Calculated properties

| Crystal | Case | Method | Remark | Mean initial-state Ga 1s binding-energy shift (of the 30 bonded to 4 O, relative to the mean of all) [eV] | Mean initial-state Ga 1s binding-energy shift (of the 17 bonded to 5 O, relative to the mean of all) [eV] |
|---|---|---|---|---|---|
| amorphous 1:4:1 indium-gallium-zinc oxide | 48 Ga atoms, sample 5, generated by quenching, no defect introduced | r2SCAN | not checked against measurements; a learned potential made the glass | 0.07 | -0.12 |